Computed values

Compound & Symmetry & System & Method & Mean radial displacement of the defect's first coordination shell (positive outward) [Å] & Greatest distance moved by any host atom [Å] \\
\hline
tetragonal Ba2Ir3AgSn4 & P-4m2, No. 115 & neutral V_Sn defect (site 3 of 3), 30-atom cell & r²SCAN & -0.224 & 1.007 \\
tetragonal MgCdZn6S8 & P-42m, No. 111 & neutral V_S defect (next to 1 Cd and 3 Zn), 32-atom cell & r²SCAN & -0.180 & 0.953 \\
tetragonal Mo2CoNi & I4/mmm, No. 139 & neutral V_Co defect, 32-atom cell & r²SCAN & -0.010 & 0.083 \\
Cu3AsTe4 & I-42m & neutral As-on-Te antisite, 32-atom cell & r²SCAN & -0.187 & 0.215 \\